First-principles data

Pt(111) (clean surface), reaction C5H7O2* + H2 → Hacac + H* at a full inhibitor layer of acetylacetone (enol) (bound by Hacac → C5H7O2* + ½ H2; 2.4 per nm²), 1.67 nm² supercell, gas pressure 10 Pa by transition-state theory on rev-vdW-DF2//r2SCAN+rVV10 (remark: r2SCAN+rVV10 missed its lab check on layers' densities and losses; the loss may only thin the layer; the saddle may be that of another motion) -> log10 of the net rate per site in s⁻¹, ignoring competing reactions (150 °C) -1.0, log10 of the net rate per site in s⁻¹, ignoring competing reactions (250 °C) -0.1, log10 of the net rate per site in s⁻¹, ignoring competing reactions (350 °C) 0.5, log10 of the net rate per site in s⁻¹, ignoring competing reactions (450 °C) 0.9
(101)-oriented α-cristobalite SiO₂ with surface Si–H species at an areal density of 4.9 nm⁻², reaction Si-H* + HfCp(NMe2)3 → Si-NMe2* + HfH(C5H5)(NMe2)2 (HfCp(NMe2)3 = (cyclopentadienyl)tris(dimethylamido)hafnium), simulation cell cross-section 1.63 nm² by ωB97M-V//r2SCAN+rVV10 (remark: r2SCAN+rVV10 missed its lab check on barriers) -> activation barrier (from the adsorbed state) 0.62 eV, transition-state energy (relative to the separated reactants) -0.13 eV
bare TiN(100) slab, reaction Ru(EtCp)(NC4H4) → C11H12NRu* + H* (by C-H scission, on the surface's metal atoms; Ru(EtCp)(NC4H4) = (ethylcyclopentadienyl)(pyrrolyl)ruthenium), simulation cell cross-section 1.16 nm² by RPBE//r2SCAN+rVV10 (remark: r2SCAN+rVV10 missed its lab check on barriers; a lower, reacted state exists; a structure isn't fully relaxed) -> activation barrier (from the adsorbed state) 1.78 eV
Cu(111) (clean surface), pentakis(dimethylamido)tantalum adsorbed on a full inhibitor layer of aniline (bound by aniline → C6H6N* + ½ H2; 5.4 per nm²), simulation cell cross-section 1.48 nm² by transition-state theory on optB88-vdW//r2SCAN+rVV10 (remark: not checked against measurements; with estimated vibrations) -> log10 of the rate constant of molecular desorption in s⁻¹ (150 °C) 10.7, log10 of the rate constant of molecular desorption in s⁻¹ (250 °C) 12.4
amorphous HfO₂ with 6.7 × 10¹⁴ F atoms/cm², reaction F* + Hf(MeCp)2Me(OMe) → OMe* + Hf(MeCp)2MeF (Hf(MeCp)2Me(OMe) = methoxo(methyl)bis(methylcyclopentadienyl)hafnium), 1.19 nm² supercell, gas pressure 10 Pa by transition-state theory on optB88-vdW//r2SCAN+rVV10 (remark: not checked against measurements; one patch of a glass that a learned potential made; the slab has a lower form) -> Arrhenius activation energy of desorption of the gaseous product (250 °C) 1.15 eV, log10 of the rate constant of desorption of the gaseous product in s⁻¹ (250 °C) 8.2
amorphous WO₃ with 4.1 OH/nm² (native-oxide model for W) after O-H* + MoOF₄ → O-MoOF₃* + HF, reaction MoOF3* + H2 → MoHF3(OH)*, 1.46 nm² supercell, gas pressure 10 Pa by transition-state theory on ωB97M-V//r2SCAN+rVV10 (remark: not checked against measurements; from a constrained structure, not a true saddle; one patch of a glass that a learned potential made; the precursor's own reaction is doubtful; the product can fall back, so it assumes a further step that takes 1 s; with estimated vibrations) -> log10 of the net rate per site in s⁻¹, ignoring competing reactions (150 °C) -23.2, log10 of the net rate per site in s⁻¹, ignoring competing reactions (250 °C) -19.7, log10 of the net rate per site in s⁻¹, ignoring competing reactions (350 °C) -18.4, log10 of the net rate per site in s⁻¹, ignoring competing reactions (450 °C) -17.4
bare W(110), reaction [C6H6N]* + AlCl3 → Cl* + [C6H6N]AlCl2* at a full inhibitor layer of aniline (bound by aniline → C6H6N* + ½ H2; 2.7 per nm²), 1.48 nm² cell, gas at 10 Pa by transition-state theory on optB88-vdW//r2SCAN+rVV10 (remark: not checked against measurements; the product can fall back, so it assumes a further step that takes 1 s; with estimated vibrations) -> log10 of the net rate per site in s⁻¹, ignoring competing reactions (150 °C) -5.3, log10 of the net rate per site in s⁻¹, ignoring competing reactions (250 °C) -4.3, log10 of the net rate per site in s⁻¹, ignoring competing reactions (350 °C) -3.6
Si₀.₅Ge₀.₅(100) terminated with OH on the Si atom and H on the Ge atom of every dimer, on alternate sides of the row, reaction O-H* + MoF6 → O-MoF5* + HF, simulation cell cross-section 1.22 nm² by rev-vdW-DF2//r2SCAN+rVV10 (remark: not checked against measurements; one random arrangement of the alloy) -> reaction energy (from the separated reactants to the adsorbed products) -1.20 eV, reaction energy (from the separated reactants to the separated products) -0.88 eV, desorption energy of the gaseous product 0.32 eV
Ru(0001) (clean surface), HfCl4 adsorbed on a full inhibitor layer of (dimethylamino)dimethyl(3,3,3-trifluoropropyl)silane (bound by SiMe2(C2H4CF3)(NMe2) → SiC7H15NF3* + ½ H2; 1.9 per nm²), less one molecule per cell,, simulation cell cross-section 1.57 nm² by r2SCAN+rVV10 -> shortest distance from the molecule's Cl to the surface's Ru 2.45 Å, shortest distance from the molecule's Hf to the surface's Ru 2.55 Å, height of the precursor's Hf above the undisturbed layer's top heavy atom -3.3 Å, net Bader charge of the adsorbed molecule -0.46 e
amorphous Al2O3 with 7.2 OH per nm², reaction O-H* + MoCl5 → O-MoCl4* + HCl at a full inhibitor layer of FC6H4NH2 (bound by FC6H4NH2 + OH* → C6H5NF* + H2O; 3.6 per nm²), less one molecule per cell,, 1.11 nm² cell by rev-vdW-DF2//r2SCAN+rVV10 (remark: not checked against measurements; one patch of a glass that a learned potential made; other bonds change too; the slab has a lower form) -> reaction energy (from the separated reactants to the adsorbed products) -0.66 eV, reaction energy (from the separated reactants to the separated products) -0.69 eV
bare Mo(110), MoF6 adsorbed on a full inhibitor layer of 3-hexyne (bound by hexyne → C6H9* + ½ H2; 3.3 per nm²), 1.54 nm² cell by transition-state theory on r2SCAN+rVV10 (remark: not checked against measurements; it binds more strongly between the inhibitors; the adsorbed precursor is ionized, so this holds only at about one per cell; with estimated vibrations) -> Arrhenius activation energy of molecular desorption (400 °C) 1.36 eV, log10 of the prefactor of molecular desorption in s⁻¹ (400 °C) 15.3, log10 of the rate constant of molecular desorption in s⁻¹ (250 °C) 2.2, log10 of the rate constant of molecular desorption in s⁻¹ (400 °C) 5.2, log10 of the rate constant of molecular desorption in s⁻¹ (550 °C) 7.0
a-MoO₃ with 4.1 OH/nm² (Mo native oxide model), (1-ethyl-1,4-cyclohexadiene)(ethylbenzene)ruthenium adsorbed, 1.46 nm² supercell, gas pressure 10 Pa by transition-state theory on optB88-vdW//r2SCAN+rVV10 (remark: not checked against measurements; one patch of a glass that a learned potential made) -> log10 of the equilibrium fractional coverage by the intact molecule, ignoring reactions (250 °C) 0.0
4H-SiC(0001) with each outermost Si atom capped by a single OH, reaction O-H* + Hf(NEtMe)4 → O-Hf(NEtMe)3* + HNEtMe (Hf(NEtMe)4 = tetrakis(ethylmethylamido)hafnium), 1.80 nm² supercell, gas pressure 10 Pa by transition-state theory on ωB97M-V//r2SCAN+rVV10 (remark: r2SCAN+rVV10 missed its lab check on sticking probabilities; on the hexagonally stacked one of this polytype's two terraces) -> Arrhenius activation energy of the reaction from the adsorbed state (250 °C) 0.20 eV, log10 of the rate constant of the reaction from the adsorbed state in s⁻¹ (250 °C) 10.5, log10 of the reverse rate constant in s⁻¹ (250 °C) 8.6, log10 of the reaction probability per collision (250 °C) -1.6
ZnO(0001) (wurtzite, hydroxylated, bridging OH 5.6/nm²), MoF6 adsorbed, 1.08 nm² supercell, gas pressure 10 Pa by transition-state theory on HSE06-D3(BJ)//r2SCAN+rVV10 (remark: not checked against measurements; includes a rearrangement of the surface; the polar slab has an unscreened field) -> log10 of the equilibrium fractional coverage by the intact molecule, ignoring reactions (250 °C) 0.0
bare TiC(100) slab, reaction HfCp(NMe2)3 → C11H22HfN3* + H* (by C-H scission; HfCp(NMe2)3 = (cyclopentadienyl)tris(dimethylamido)hafnium), simulation cell cross-section 1.21 nm² by rev-vdW-DF2//r2SCAN+rVV10 (remark: not checked against measurements) -> reaction energy (from the separated reactants to the adsorbed products) -0.97 eV
bare cubic TaN(100), distorted, reaction Hf(NMe2)4 → C8H23HfN4* + H* (by C-H scission, on the surface's metal atoms; Hf(NMe2)4 = tetrakis(dimethylamido)hafnium) at a full inhibitor layer of 3-hexyne (bound by hexyne → C6H9* + ½ H2; 3.2 per nm²), 1.54 nm² cell by r2SCAN+rVV10 (remark: not checked against measurements; a product has no bond to the surface, and might desorb; its electronic state is in doubt; the ideal slab's distortion is peculiar to this cell) -> reaction energy (from the separated reactants to the adsorbed products) 0.19 eV
Si(100)-(2×1), with one H on each dimer atom, carrying the product of Si-H* + Ru(tmm)(CO)3 → Si-Ru(CO)3(tmm·H)*, reaction Ru(CO)3(tmm·H)* + H2 → Ru(CO)2(tmm·H)(H2)* + CO, 1.18 nm² cell by HSE06-D3(BJ)//r2SCAN+rVV10 (remark: not checked against measurements; the precursor's own reaction is doubtful) -> reaction energy (from the separated reactants to the separated products) 0.99 eV
amorphous Si₃N₄ film surface with NH₂ and NH site densities of 4.3 and 4.3 nm⁻², respectively, reaction N-H* + MoCp2H2 → N-MoH(C5H5)2* + H2 (MoCp2H2 = bis(cyclopentadienyl)dihydridomolybdenum) at a full inhibitor layer of acetic acid (bound by AcOH + NH2* → C2H3O2* + NH3; 4.3 per nm²), less one molecule per cell,, simulation cell cross-section 1.16 nm² by r2SCAN+rVV10 (remark: not checked against measurements; a structure isn't fully relaxed; from a constrained structure, not a true saddle; its edge-sharing tetrahedra may be unusually reactive; one patch of a glass that a learned potential made; the slab has a lower form) -> transition-state energy (relative to the separated reactants) 2.52 eV, activation barrier (from the adsorbed state) 3.39 eV, shift of the transition-state energy by the inhibitor (inhibited less uninhibited surface, each at its best site) 0.69 eV
model of the native oxide film on cobalt, wurtzite CoO(0001) with bridging OH at a surface density of 5.7 nm⁻², reaction MoO2Cl2 → MoO2Cl* + Cl* at a full inhibitor layer of aniline (bound by aniline + OH* → C6H6N* + H2O; 3.6 per nm²), less one molecule per cell,, 1.40 nm² supercell, gas pressure 10 Pa by transition-state theory on r2SCAN+rVV10 (remark: not checked against measurements; from a constrained structure, not a true saddle; the constraint may raise the top; with estimated vibrations) -> Arrhenius activation energy of the reaction from the adsorbed state (400 °C) 0.13 eV, log10 of the prefactor of the reaction from the adsorbed state in s⁻¹ (400 °C) 13.2, log10 of the rate constant of the reaction from the adsorbed state in s⁻¹ (400 °C) 12.3, log10 of the reaction probability per collision (400 °C) 0.0
Co(0001) (clean surface), reaction [C4H9S]* + CoCp(CO)2 → [C4H9S]Co(C5H5)(CO)* + CO (CoCp(CO)2 = dicarbonyl(cyclopentadienyl)cobalt) at a full inhibitor layer of butanethiol (bound by BuSH → C4H9S* + ½ H2; 6.1 per nm²), simulation cell cross-section 1.47 nm² by r2SCAN+rVV10 (remark: not checked against measurements; from a constrained structure, not a true saddle) -> transition-state energy (relative to the separated reactants) 4.11 eV, activation barrier (from the adsorbed state) 4.47 eV
hydroxylated rutile SnO₂(110) carrying 4.7 terminal OH per nm² and 4.7 bridging OH per nm², bis(ethylcyclopentadienyl)ruthenium adsorbed on a full inhibitor layer of (dimethylamino)trimethylsilane (bound by SiMe3(NMe2) + H* → SiC3H9* + C2H7N; 2.3 per nm²), less one molecule per cell,, 1.29 nm² supercell, gas pressure 10 Pa by transition-state theory on rev-vdW-DF2//r2SCAN+rVV10 (remark: not checked against measurements; sensitive to the slab's thickness; with estimated vibrations) -> log10 of the equilibrium fractional coverage by the intact molecule, ignoring reactions (250 °C) -6.4